First-principles data

[r²SCAN+D3(BJ)] monoclinic ordered HfS₀.₅Se₁.₅ [P2₁/m], ultrathin sheet, 2 layers: average nearest-neighbor distance ⟨dNN⟩ = 2.601 Å, thickness d from the bottommost to the topmost atom = 9.412 Å, mean spacing of neighbouring layers = 6.178 Å
[r²SCAN] Hf6CoPd2 [Amm2], (010) surface, 6.9 Å film: average nearest-neighbor distance ⟨dNN⟩ = 2.645 Å, separation of the film's two opposite outermost atomic planes = 4.857 Å, minimum distance between any two atoms = 2.540 Å
[r²SCAN] hexagonal SrPtIn intermetallic [P6̄2m], (101̄0) face, 13.1 Å film: average nearest-neighbor distance ⟨dNN⟩ = 2.908 Å, separation of the film's two opposite outermost atomic planes = 11.98 Å, minimum distance between any two atoms = 2.729 Å
[r²SCAN] YbNi4As2 [P42/mnm], (001) surface, 9.2 Å film: average nearest-neighbor distance ⟨dNN⟩ = 2.396 Å, separation of the film's two opposite outermost atomic planes = 7.657 Å, minimum distance between any two atoms = 2.263 Å
[PBEsol] IrIn2, (110) film, about 9 Å thick, with Mg for the outermost In: average nearest-neighbor distance ⟨dNN⟩ = 2.646 Å, thickness d from the bottommost to the topmost atom = 6.424 Å, minimum distance d_min from a substitution site to any atom in the rest of the slab = 2.660 Å
[r²SCAN] cubic PdSnS (palladium tin sulfide) [P2₁3], (001) face, 6.1 Å film: average nearest-neighbor distance ⟨dNN⟩ = 2.393 Å, separation of the film's two opposite outermost atomic planes = 4.012 Å, minimum distance between any two atoms = 2.327 Å
[r²SCAN] tetragonal SrRhGa intermetallic [P4/nmm], (100) face, 13.1 Å film: average nearest-neighbor distance ⟨dNN⟩ = 2.675 Å, separation of the film's two opposite outermost atomic planes = 11.26 Å, minimum distance between any two atoms = 2.436 Å
[r²SCAN] cubic Sc₂Ni₆B (scandium nickel boride) [Fm3̄m], (111) face, 17.3 Å film: average nearest-neighbor distance ⟨dNN⟩ = 2.103 Å, separation of the film's two opposite outermost atomic planes = 15.43 Å, minimum distance between any two atoms = 1.931 Å
[r²SCAN] tetragonal Au₂AgZn intermetallic [P4/mmm], (110) face, 8.5 Å film: average nearest-neighbor distance ⟨dNN⟩ = 2.688 Å, separation of the film's two opposite outermost atomic planes = 6.708 Å, minimum distance between any two atoms = 2.622 Å
[HSE06] orthorhombic Cu₂SiS₂Se (010) [Imm2], 16.5 Å film: average nearest-neighbor distance ⟨dNN⟩ = 2.194 Å, separation of the film's two opposite outermost atomic planes = 14.85 Å, minimum distance between any two atoms = 2.073 Å
[r²SCAN] tetragonal Ta₈W intermetallic [I4/mmm], (100) face, 4.9 Å film: average nearest-neighbor distance ⟨dNN⟩ = 2.709 Å, separation of the film's two opposite outermost atomic planes = 2.838 Å, minimum distance between any two atoms = 2.694 Å
[HSE06] alpha-cristobalite GeO₂ (100), 10.0 Å film: average nearest-neighbor distance ⟨dNN⟩ = 1.737 Å, separation of the film's two opposite outermost atomic planes = 7.109 Å, minimum distance between any two atoms = 1.720 Å
[r²SCAN] orthorhombic AuAg₄Al intermetallic [Cmmm], (100) face, 7.8 Å film: average nearest-neighbor distance ⟨dNN⟩ = 2.762 Å, separation of the film's two opposite outermost atomic planes = 6.031 Å, minimum distance between any two atoms = 2.626 Å
[r²SCAN] KAuBr3 [C2/m], (100) surface, 10.8 Å film: average nearest-neighbor distance ⟨dNN⟩ = 2.621 Å, separation of the film's two opposite outermost atomic planes = 10.59 Å, minimum distance between any two atoms = 2.422 Å
[HSE06] monoclinic ScGa₂AlO₆ (scandium gallium aluminum oxide) [C2/c], (001) face, 7.7 Å film: average nearest-neighbor distance ⟨dNN⟩ = 1.818 Å, separation of the film's two opposite outermost atomic planes = 6.818 Å, minimum distance between any two atoms = 1.744 Å
[r²SCAN] orthorhombic Mg₅In intermetallic [Amm2], (100) face, 4.8 Å film: average nearest-neighbor distance ⟨dNN⟩ = 3.064 Å, separation of the film's two opposite outermost atomic planes = 3.405 Å, minimum distance between any two atoms = 3.015 Å
[PBEsol] LaAl₂Ge₂ (lanthanum aluminum germanide), thin film exposing the (112̄0) face, about 8 Å thick, with Y for the outermost La: average nearest-neighbor distance ⟨dNN⟩ = 2.628 Å, thickness d from the bottommost to the topmost atom = 6.752 Å, minimum distance d_min from a substitution site to any atom in the rest of the slab = 2.849 Å
[r²SCAN] rhombohedral Ti₂PdN (titanium palladium nitride) [R3̄m], (112̄0) face, 5.9 Å film: average nearest-neighbor distance ⟨dNN⟩ = 2.153 Å, separation of the film's two opposite outermost atomic planes = 4.370 Å, minimum distance between any two atoms = 1.921 Å
[r²SCAN] Pt3Ni7 [C2/m], (110) surface, 14.0 Å film: average nearest-neighbor distance ⟨dNN⟩ = 2.500 Å, separation of the film's two opposite outermost atomic planes = 13.07 Å, minimum distance between any two atoms = 2.451 Å
[r²SCAN] tetragonal Hf₂NiZnN (hafnium nickel zinc nitride) [P4/nmm], (100) face, 10.2 Å film: average nearest-neighbor distance ⟨dNN⟩ = 2.315 Å, separation of the film's two opposite outermost atomic planes = 9.357 Å, minimum distance between any two atoms = 2.051 Å
[r²SCAN] cubic LaYNiCu intermetallic [F4̄3m], (110) face, 9.8 Å film: average nearest-neighbor distance ⟨dNN⟩ = 2.711 Å, separation of the film's two opposite outermost atomic planes = 8.107 Å, minimum distance between any two atoms = 2.603 Å
[r²SCAN] tetragonal Ir₃ZnGa₂ intermetallic [P4/mmm], (110) face, 4.3 Å film: average nearest-neighbor distance ⟨dNN⟩ = 2.604 Å, separation of the film's two opposite outermost atomic planes = 2.435 Å, minimum distance between any two atoms = 2.591 Å
[PBEsol] monoclinic ordered In₀.₅Al₀.₅Sb (010) [Cm], 11.2 Å film: average nearest-neighbor distance ⟨dNN⟩ = 2.834 Å, separation of the film's two opposite outermost atomic planes = 9.399 Å, minimum distance between any two atoms = 2.760 Å
[r²SCAN] orthorhombic ordered Zr₀.₅Ti₀.₅Si₂ (100) [Pmma], 10.8 Å film: average nearest-neighbor distance ⟨dNN⟩ = 2.494 Å, separation of the film's two opposite outermost atomic planes = 9.512 Å, minimum distance between any two atoms = 2.348 Å
[r²SCAN] YZn4Ga2 [Cmmm], (110) surface, 7.7 Å film: average nearest-neighbor distance ⟨dNN⟩ = 2.576 Å, separation of the film's two opposite outermost atomic planes = 7.064 Å, minimum distance between any two atoms = 2.435 Å
[r²SCAN] Cd3Hg2S5 [Imm2], (010) surface, 10.3 Å film: average nearest-neighbor distance ⟨dNN⟩ = 2.513 Å, separation of the film's two opposite outermost atomic planes = 8.615 Å, minimum distance between any two atoms = 2.470 Å
[r²SCAN+D3(BJ)] rhombohedral NbV₃Te₈ (niobium vanadium telluride) [R3̄m], ultrathin sheet, 2 layers: average nearest-neighbor distance ⟨dNN⟩ = 2.709 Å, thickness d from the bottommost to the topmost atom = 10.50 Å, mean spacing of neighbouring layers = 6.891 Å
[HSE06] Tl2TeCl2Br4 [C2/m], (110) surface, 11.9 Å film: average nearest-neighbor distance ⟨dNN⟩ = 2.772 Å, separation of the film's two opposite outermost atomic planes = 9.514 Å, minimum distance between any two atoms = 2.503 Å
[PBEsol] Ti₆Al₂C (titanium aluminum carbide), thin film exposing the (111) face, about 14 Å thick (on the ordered crystal's own axes), with Ga for the outermost Al: average nearest-neighbor distance ⟨dNN⟩ = 2.245 Å, thickness d from the bottommost to the topmost atom = 11.87 Å, minimum distance d_min from a substitution site to any atom in the rest of the slab = 2.886 Å
[r²SCAN] tetragonal Rh₂MoO₆ (rhodium molybdenum oxide) [P4₂/mnm], (001) face, 9.0 Å film: average nearest-neighbor distance ⟨dNN⟩ = 1.902 Å, separation of the film's two opposite outermost atomic planes = 7.351 Å, minimum distance between any two atoms = 1.796 Å
[PBEsol] tetragonal Ni₅Cu₄ intermetallic [I4/mmm], (001) face, 7.0 Å film: average nearest-neighbor distance ⟨dNN⟩ = 2.414 Å, separation of the film's two opposite outermost atomic planes = 5.252 Å, minimum distance between any two atoms = 2.390 Å
[r²SCAN] hexagonal CaMgIn intermetallic [P6̄2m], (101̄0) face, 13.8 Å film: average nearest-neighbor distance ⟨dNN⟩ = 3.068 Å, separation of the film's two opposite outermost atomic planes = 12.49 Å, minimum distance between any two atoms = 2.933 Å